Simulation summary

* amorphous HfO2 with 6.7 OH/nm², reaction [C8H17S]* + Hf(NMe2)4 → NMe2* + [C8H17S]Hf(NMe2)3 (Hf(NMe2)4 = tetrakis(dimethylamido)hafnium) at a full inhibitor layer of 1-octanethiol (bound by OctSH + OH* → C8H17S* + H2O; 4.2 per nm²), less one molecule per cell,, cell footprint 1.19 nm², gas pressure set to 10 Pa: transition-state theory on rev-vdW-DF2//r2SCAN+rVV10 (remark: not checked against measurements; from a constrained structure, not a true saddle; one patch of a glass that a learned potential made; the products lie above the transition state; with estimated vibrations) Ea(from adsorbed state, 250 °C) in the Arrhenius rate law 1.01 eV, log10 of the first-order rate constant for reaction of the adsorbed species, in s⁻¹, at 250 °C -2.2, log10(k_rev/s⁻¹) at 250 °C 12.9, log10 of the fraction of impinging molecules that react at 250 °C -15.6
* bare Cu(100), reaction Ru(EtCp)2 → C14H17Ru* + H* (by C-H scission; Ru(EtCp)2 = bis(ethylcyclopentadienyl)ruthenium), 1.01 nm² cell, gas at 10 Pa: transition-state theory on rev-vdW-DF2//r2SCAN+rVV10 (remark: this method missed its lab check on sticking probabilities; crowded by its periodic images) Ea(from adsorbed state, 250 °C) in the Arrhenius rate law 0.98 eV, log10 of the first-order rate constant for reaction of the adsorbed species, in s⁻¹, at 250 °C 3.1
* bare Ir(111), reaction Hf(NMe2)4 → C8H23HfN4* + H* (by C-H scission; Hf(NMe2)4 = tetrakis(dimethylamido)hafnium) at a full inhibitor layer of aniline (bound by aniline → aniline*; 1.3 per nm²), less one molecule per cell,, 1.59 nm² cell, gas at 10 Pa: transition-state theory on r2SCAN+rVV10 (remark: not checked against measurements; with estimated vibrations) Ea(from adsorbed state, 250 °C) in the Arrhenius rate law 0.52 eV, log₁₀ of the Arrhenius prefactor for the surface reaction starting from the adsorbed state, in s⁻¹, at 250 °C 13.1, log10 of the first-order rate constant for reaction of the adsorbed species, in s⁻¹, at 250 °C 8.1, log10(k_rev/s⁻¹) at 250 °C 4.3, log10 of the fraction of impinging molecules that react at 250 °C 0.0
* Si3N4 (amorphous, 4.3 F and 4.3 NH per nm² of surface), reaction N-H* + RuCp2 → N-Ru(C5H5)* + CpH (RuCp2 = bis(cyclopentadienyl)ruthenium), cell footprint 1.16 nm², gas pressure set to 10 Pa: transition-state theory on ωB97M-V//r2SCAN+rVV10 (remark: r2SCAN+rVV10 missed its lab check on sticking probabilities; a higher saddle may lie on the way; its edge-sharing tetrahedra may be unusually reactive; one patch of a glass that a learned potential made; the slab has a lower form) Ea(from adsorbed state, 250 °C) in the Arrhenius rate law 2.73 eV, log10 of the first-order rate constant for reaction of the adsorbed species, in s⁻¹, at 250 °C -13.5, log10(k_rev/s⁻¹) at 250 °C 3.9, log10 of the forward rate per site in s⁻¹ at 250 °C, ignoring the reverse reaction -19.6
* amorphous SiO2 with 4.1 OH per nm², reaction [C6H5O]* + MoCl5 → Cl* + [C6H5O]MoCl4 at a full inhibitor layer of phenol (bound by phenol + OH* → C6H5O* + H2O; 4.1 per nm²), 1.45 nm² cell, gas at 10 Pa: transition-state theory on optB88-vdW//r2SCAN+rVV10 (remark: not checked against measurements; one patch of a glass that a learned potential made; the slab has a lower form; with estimated vibrations) Ea(from adsorbed state, 400 °C) in the Arrhenius rate law 2.73 eV, log10 of the first-order rate constant for reaction of the adsorbed species, in s⁻¹, at 400 °C -8.3, log10(k_rev/s⁻¹) at 400 °C -1.0, log10 of the fraction of impinging molecules that react at 400 °C -19.3
* pristine W(110), reaction MoO2(acac)2 → MoO(acac)2* + O* (MoO2(acac)2 = bis(acetylacetonato)dioxomolybdenum) at a full inhibitor layer of acetylacetone (enol) (bound by Hacac → C5H7O2* + ½ H2; 2.7 per nm²), cell footprint 1.48 nm², gas pressure set to 10 Pa: transition-state theory on r2SCAN+rVV10 (remark: not checked against measurements; from a constrained structure, not a true saddle; other bonds change too; the inhibitors move aside, over an unknown barrier; the top may be a constrained point on the way into the layer; with estimated vibrations) Ea(from adsorbed state, 250 °C) in the Arrhenius rate law 0.91 eV, log₁₀ of the Arrhenius prefactor for the surface reaction starting from the adsorbed state, in s⁻¹, at 250 °C 12.1, log10 of the first-order rate constant for reaction of the adsorbed species, in s⁻¹, at 250 °C 3.3, log10(k_rev/s⁻¹) at 250 °C -2.2, log10 of the forward rate per site in s⁻¹ at 250 °C, ignoring the reverse reaction -3.4
* bare TiN(100), reaction Mo(MeCp)(CO)2(NO) → O* + C8H7MoNO2* (Mo(MeCp)(CO)2(NO) = dicarbonyl(methylcyclopentadienyl)(nitrosyl)molybdenum) at a full inhibitor layer of aniline (bound by aniline → C6H6N* + ½ H2; 4.5 per nm²), less one molecule per cell,, 1.78 nm² cell, gas at 10 Pa: transition-state theory on optB88-vdW//r2SCAN+rVV10 (remark: not checked against measurements; from a constrained structure, not a true saddle; its electronic state is in doubt; the top may be a constrained point on the way into the layer; with estimated vibrations) Ea(from adsorbed state, 250 °C) in the Arrhenius rate law 0.60 eV, log10 of the first-order rate constant for reaction of the adsorbed species, in s⁻¹, at 250 °C 6.3
* pristine Ru(0001), reaction CoCp2 → C10H9Co* + H* (by C-H scission; CoCp2 = bis(cyclopentadienyl)cobalt) at a full inhibitor layer of (dimethylamino)trimethylsilane (bound by SiMe3(NMe2) → SiC5H14N* + ½ H2; 1.9 per nm²), less one molecule per cell,, cell footprint 1.57 nm², gas pressure set to 10 Pa: transition-state theory on r2SCAN+rVV10 (remark: not checked against measurements; an unconfirmed saddle; with estimated vibrations) Ea(from adsorbed state, 250 °C) in the Arrhenius rate law 0.37 eV, log₁₀ of the Arrhenius prefactor for the surface reaction starting from the adsorbed state, in s⁻¹, at 250 °C 13.1, log10 of the first-order rate constant for reaction of the adsorbed species, in s⁻¹, at 250 °C 9.5, log10(k_rev/s⁻¹) at 250 °C 6.3, log10 of the fraction of impinging molecules that react at 250 °C 0.0
* amorphous InGaZnO4 with 6.9 OH/nm², reaction Mo(PhEt)2 → Mo(PhEt)* + PhEt (Mo(PhEt)2 = bis(ethylbenzene)molybdenum), cell footprint 1.16 nm², gas pressure set to 10 Pa: transition-state theory on HSE06-D3(BJ)//r2SCAN+rVV10 (remark: r2SCAN+rVV10 missed its lab check on sticking probabilities; a lower path may exist; an electron probably moves on adsorption; crowded by its periodic images; one patch of a glass that a learned potential made; the slab has a lower form) Ea(from adsorbed state, 250 °C) in the Arrhenius rate law 1.85 eV, log10 of the first-order rate constant for reaction of the adsorbed species, in s⁻¹, at 250 °C -4.6
* pristine Mo(110), reaction [C4H9O3P]H* + MoF6 → [C4H9O3P]MoF5* + HF at a full inhibitor layer of butylphosphonic acid (bound by BuPO3H2 → PC4H10O3* + ½ H2; 5.9 per nm²), cell footprint 1.54 nm², gas pressure set to 10 Pa: transition-state theory on optB88-vdW//r2SCAN+rVV10 (remark: not checked against measurements; each molecule is taken to wait as the bound ion; from a constrained structure, not a true saddle; its electronic state is in doubt; the adsorbed precursor is ionized, so this holds only at about one per cell; with estimated vibrations) Ea(from adsorbed state, 400 °C) in the Arrhenius rate law 4.75 eV, log10 of the first-order rate constant for reaction of the adsorbed species, in s⁻¹, at 400 °C -23.3
* amorphous Al2O3 at 7.2 OH per nm² with surface O-MoOF3* formed via O-H* + MoOF4 → O-MoOF3* + HF, reaction MoOF3* + H2 → MoHOF2* + HF, cell footprint 1.11 nm², gas pressure set to 10 Pa: transition-state theory on rev-vdW-DF2//r2SCAN+rVV10 (remark: not checked against measurements; a lower path may exist; one patch of a glass that a learned potential made; the slab has a lower form) Ea(from adsorbed state, 250 °C) in the Arrhenius rate law 1.31 eV, log10 of the first-order rate constant for reaction of the adsorbed species, in s⁻¹, at 250 °C -2.0, log10(k_rev/s⁻¹) at 250 °C 11.0, log10 of the fraction of impinging molecules that react at 250 °C -15.4
* pristine Pt(111), reaction Ru(EtCp)(dmpd) → C14H19Ru* + H* (by C-H scission; Ru(EtCp)(dmpd) = (2,4-dimethylpentadienyl)(ethylcyclopentadienyl)ruthenium), cell footprint 1.07 nm², gas pressure set to 10 Pa: transition-state theory on optB88-vdW//r2SCAN+rVV10 (remark: r2SCAN+rVV10 missed its lab check on sticking probabilities; a higher saddle may lie on the way; crowded by its periodic images; its electronic state is in doubt; the adsorbed molecule has a nearly broken bond) Ea(from adsorbed state, 250 °C) in the Arrhenius rate law 0.84 eV, log10 of the first-order rate constant for reaction of the adsorbed species, in s⁻¹, at 250 °C 5.7
* bare C54 TiSi2(001) surface, reaction Hf(MeCp)2Me(OMe) → C14H19HfO* + H* (by C-H scission; Hf(MeCp)2Me(OMe) = methoxo(methyl)bis(methylcyclopentadienyl)hafnium), cell footprint 1.57 nm², gas pressure set to 10 Pa: transition-state theory on rev-vdW-DF2//r2SCAN+rVV10 (remark: this method missed its lab check on sticking probabilities; a lower, reacted state exists; the saddle may be that of another motion; the slab has a lower form; with estimated vibrations) Ea(from adsorbed state, 250 °C) in the Arrhenius rate law 0.22 eV, log10 of the first-order rate constant for reaction of the adsorbed species, in s⁻¹, at 250 °C 10.5, log10(k_rev/s⁻¹) at 250 °C 6.6, log10 of the fraction of impinging molecules that react at 250 °C 0.0
* bare c-TaN(100) (distorted), reaction [C2H3O2]* + MoO2Cl2 → Cl* + [C2H3O2]MoO2Cl* at a full inhibitor layer of acetic acid (bound by AcOH → C2H3O2* + ½ H2; 5.2 per nm²), cell footprint 1.54 nm², gas pressure set to 10 Pa: transition-state theory on rev-vdW-DF2//r2SCAN+rVV10 (remark: not checked against measurements; an unconfirmed saddle; the adsorbed precursor is ionized, so this holds only at about one per cell; the ideal slab's distortion is peculiar to this cell; with estimated vibrations) Ea(from adsorbed state, 400 °C) in the Arrhenius rate law 1.35 eV, log10 of the first-order rate constant for reaction of the adsorbed species, in s⁻¹, at 400 °C 0.6, log10 of the forward rate per site in s⁻¹ at 400 °C, ignoring the reverse reaction -6.4
* amorphous WO3 with 4.1 OH per nm² (a model of tungsten's native oxide), carrying the product of O-H* + Mo(cht)(CO)3 → O-Mo(CO)3(cht·H)*, reaction Mo(CO)3(cht·H)* + H2 → MoH(CO)3* + cht·H2, cell footprint 1.46 nm², gas pressure set to 10 Pa: transition-state theory on optB88-vdW//r2SCAN+rVV10 (remark: not checked against measurements; a higher saddle may lie on the way; one patch of a glass that a learned potential made; the precursor's own reaction is doubtful) Ea(from adsorbed state, 250 °C) in the Arrhenius rate law 1.25 eV, log10 of the first-order rate constant for reaction of the adsorbed species, in s⁻¹, at 250 °C -2.2, log10 of the fraction of impinging molecules that react at 250 °C -14.1